Li4SO3H4 [Pm] by DFT (r2SCAN) (remark: doubtful: the cell and its end members may not have kept one structure) → energy of mixing from LiOH and LiSH in the Ama2 structure 37.89 meV/atom